Simulation summary

At the OFR2 level, Au3Sb2 [R-3m] shows an electronic DOS in a window of about ±0.4 eV centered on the Fermi energy of 0.447 states/eV per atom. According to r2SCAN, MnV2O4 [I4_1/amd] (remark: not the ground state; doubtful: the cells may differ in a second way, such as a distortion that only some of them made, so their differences needn't come from the stated change) has an electronic DOS in a window of about ±0.4 eV centered on the Fermi energy of 0.569 states/eV per atom. According to SCAN+rVV10, V2Al [I4/mmm] has an electronic DOS in a window of about ±0.4 eV centered on the Fermi energy of 0.910 states/eV per atom. According to r²SCAN+SOC, Pd substituting for Pt in SrPtZn [Pnma] (1 in 8) has an electronic DOS in a window of about ±0.4 eV centered on the Fermi energy of 0.329 states/eV per atom. At the HISS level, BaLaAl2Ge2 [P-3m1] shows an electronic DOS in a window of about ±0.4 eV centered on the Fermi energy of 0.350 states/eV per atom. At the PBEsol level, an Ir dopant on a Fe site in CsCl-type iron monoaluminide (sublattice concentration 1/16) shows an electronic DOS in a window of about ±0.4 eV centered on the Fermi energy of 1.086 states/eV per atom, a spin polarisation near the Fermi level of -56.01 %, a total spin magnetic moment of the cell of 9.745 μ_B and a highest spin moment of any atom of 0.881 μ_B. At the HSE06 level, Cu on a lattice site (site 2 of 2) in Au (gold) [C2/m] (sublattice concentration 1/27) (remark: doubtful) shows an electronic DOS in a window of about ±0.4 eV centered on the Fermi energy of 0.203 states/eV per atom. At the rMS-RPBEl level, the neutral Pd vacancy in CaLaPd2As2 [P-3m1] (calculated in a cell of 24 atoms) shows an electronic DOS in a window of about ±0.4 eV centered on the Fermi energy of 0.342 states/eV per atom. At the BEEF-vdW level, Mo4GaSe8 [I-4m2] (remark: doubtful: the cell's symmetry or starting geometry may have kept it from a lower structure) shows an electronic DOS in a window of about ±0.4 eV centered on the Fermi energy of 0.533 states/eV per atom and a spin polarisation near the Fermi level of -14.24 %. At the HSE06 level, a Zn dopant on an Al site (site 7 of 7) in Ti5Al11 [P4mm] (sublattice concentration 1/22) shows an electronic DOS in a window of about ±0.4 eV centered on the Fermi energy of 0.322 states/eV per atom. According to OFR2, CaY3Pt8 [P3m1] has an electronic DOS in a window of about ±0.4 eV centered on the Fermi energy of 0.618 states/eV per atom. According to r2SCAN, an Al dopant on a Zn site in Mg5AgZn2 [Fmmm] (sublattice concentration 1/8) has an electronic DOS in a window of about ±0.4 eV centered on the Fermi energy of 0.316 states/eV per atom.